DFT results

Calculations on Zn vacancy in Cd7ZnTe8 (F-43m) with r2SCAN+rVV10 with HSE06 band edges (remark: further charges may be stable) yield a transition level above valence band (+2/0) of 0.18 eV, a transition level below conduction band (+2/0) of 1.43 eV, a transition level above valence band (0/-2) of 0.28 eV and a transition level below conduction band (0/-2) of 1.33 eV.
Calculations on a Zr-on-Pr substitution (Zr<sub>Pr</sub>) in lithium praseodymium oxide (LiPrO<sub>2</sub>) (P2<sub>1</sub>/c, no. 14) with r2SCAN with HSE06 band edges (remark: further charges may be stable) yield a unpaired electrons outside 4f shells (charge +1) of 0.00 and a unpaired electrons outside 4f shells (charge 0) of 1.
Calculations on the (110) facet of B2 TmTl (terminated by TmTl over TmTl) with DFT (r2SCAN) yield a tensile surface stress averaged over directions of 1.8 N/m.
With DFT (r2SCAN), we obtain for a dilute La-on-Pd substitution (La<sub>Pd</sub>) in tetrapalladium sulfide (P-42<sub>1</sub>c, no. 114) (remark: with a chemical potential of -0.01 eV for the replaced atom) a heat of solution from its element of -2.65 eV.
Calculations on the (110) surface of CuBS2 (I-42d) (ending in S over CuB, from the bulk band edges) with hybrid DFT (HSE06) yield an electron affinity of 3.15 eV.
Calculations on a S vacancy defect (Vac<sub>S</sub>) in rubidium protactinium sulfide (RbPaS<sub>3</sub>) (Pm-3m, no. 221) with r2SCAN+rVV10 with HSE06 band edges (remark: further charges may be stable) yield a zero phonon line (hole capture at charge +1) of 1.12 eV, a relaxation energy (hole capture at charge +1) of 0.27 eV, a mean phonon energy (hole capture at charge +1) of 46 meV, a lower bound on the Huang Rhys factor (hole capture at charge +1) of 5.9, a classical barrier to nonradiative capture (hole capture at charge +1) of 0.67 eV and an emission peak if radiative (hole capture at charge +1) of 0.85 eV.
Calculations on a Mg-on-Sc substitution (Mg<sub>Sc</sub>) in spinel CdSc<sub>2</sub>Se<sub>4</sub> (in the growth environment that most promotes this defect) with r2SCAN+rVV10 with HSE06 band edges yield a formation energy with Fermi level in mid gap of 0.43 eV.
Calculations on a Ba vacancy defect (Vac<sub>Ba</sub>) in B4 Ba1 Bi2 O10 (P2<sub>1</sub>/c, no. 14) with r2SCAN with HSE06 band edges (remark: further charges may be stable) yield a unpaired electrons (charge +4) of 0.00, a unpaired electrons (charge +2) of 2, a unpaired electrons (charge -1) of 1 and a unpaired electrons (charge -2) of 0.00.
Calculations on an O vacancy defect (Vac<sub>O</sub>) in Hf3 O8 Si1 (I-42m, no. 121) (crystallographic site 8i, (x, y, z) = (0.2, 0.2, 0.42)) with r2SCAN with HSE06 band edges yield a unpaired electrons (charge +2) of 0.00, a unpaired electrons (charge 0) of 0.00, a unpaired electrons (charge -1) of 1 and a unpaired electrons (charge -2) of 0.00.
Calculations on a random alloy of Pb0.5In0.5Te (Fm-3m) with r2SCAN+rVV10 yield a mixing energy of 29.0 meV/atom, an interaction parameter of 0.232 eV per shared site, a density of 7.51 g/cm³ and a volume above Vegard's law of 0.2 %.
Calculations on Al on Zr's site in BaZrN2 (P4/nmm) with r2SCAN with HSE06 band edges yield an emission width at 300 K (electron capture at charge 0) of 0.41 eV.
Calculations on Si on B's site in SrMgB2O5 (P21/c) (site 4e at 0.36 0.63 0.12) with r2SCAN with HSE06 band edges yield an emission width at 300 K (hole capture at charge -1) of 0.96 eV.
Calculations on a Sb-on-Al antisite (Sb<sub>Al</sub>) in cesium aluminum antimonide (Cs<sub>3</sub>Al<sub>2</sub>Sb<sub>3</sub>) (P2<sub>1</sub>/m, no. 11) with r2SCAN+rVV10 with HSE06 band edges yield a transition level above valence band (+1/0) of 0.16 eV, a transition level below conduction band (+1/0) of 1.09 eV, a transition level above valence band (0/-1) of 1.14 eV, a transition level below conduction band (0/-1) of 0.12 eV, a transition level above valence band (-1/-2) of 1.26 eV and a transition level below conduction band (-1/-2) of 0.00 eV.
Calculations on the (011) facet of Ag1 O5 Te1 V1 (P2<sub>1</sub>/c, no. 14) (terminated by AgO over Te and O) with DFT (r2SCAN) yield a filled surface states above valence top of 0.20 eV and a tensile surface stress averaged over directions of 0.1 N/m.
Calculations on the (021) surface of ZnPt3O6 (Cmmm) (ending in 2 O over O) with DFT (r2SCAN) yield an empty surface states below conduction bottom of 0.55 eV and a tensile surface stress averaged over directions of 2.1 N/m.
With hybrid DFT (HSE06), we obtain for palladium platinum iodide (Pd<sub>2</sub>PtI<sub>6</sub>) (C2/m, no. 12) a theoretical layer band gap of 1.67 eV.